Calculated properties

## the reaction Al(CH3)(Cp)* → Al(Cp)* + CH3* on Al/Cu-terminated θ-CuAl2(101)
RPBE//rev-vdW-DF2 results
remark: this method puts whole depositions too far uphill
reaction energy at infinite separation of the adsorbed species: -0.43 eV

## amorphous SiO2 surface with 4.1 OH groups per square nanometer, reaction O-H* + O-Al(acac)2* → (O)2Al(acac)* + Hacac (later ligand exchange; following O-H* + Al(acac)3 → O-Al(acac)2* + Hacac; the grafted Al is bonded to one O of the surface), computational cell spanning 1.45 nm^2
HSE06-D3(BJ)//r2SCAN+rVV10 results
remark: may be largely strain; one patch of a glass that a learned potential made
calculated post-reaction bandgap of the thin slab with surface states included and any volatile product desorbed: 4.67 eV
post-reaction HOMO level of the slab relative to E_vac (any gaseous by-product removed): -7.27 eV
vacuum-aligned lowest empty level of the slab after reaction and purge of any gaseous product: -2.60 eV

## otherwise clean InP(111)A-2x2, reaction H2(g) + Cl* → H* + HCl(g) (exchange with a surface group; the molecule's H atom bonds to the surface group's Cl atom, and the rest of the molecule stays on the surface) at a surface In atom, neighbouring P capped by H, 1.80 nm² simulation cell
r2SCAN+rVV10 results
remark: not checked against measurements; the products lie above the transition state; the saddle covers only part of the step
activation energy from the start of the reaction path: 0.38 eV
transition-state energy relative to the separated reactants: 0.29 eV
overall energy barrier including desorption (largest rise from any state to a later one): 1.43 eV

## an O vacancy near the interface of Al2O3 on As-terminated GaAs(001), 5.9 Å into the amorphous Al2O3 from interface 1, the upper As-terminated (001) face of GaAs against Al2O3, at a site bonded to 3 Al
hybrid DFT (HSE06) results
remark: one site in one model; one charge is only metastable; includes a wider rearrangement of the stack; not converged with the cell's size; a lower structure may be missing; this method missed its lab check
(+2/0) charge transition level above the VBM of GaAs: -0.59 eV
E_C − E_t (+2/0, GaAs): 1.84 eV
thermodynamic charge-state transition energy (+2/0) measured from the valence band top of amorphous Al2O3: 3.29 eV
trap depth below the conduction band of amorphous Al2O3, +2/0 transition: 2.14 eV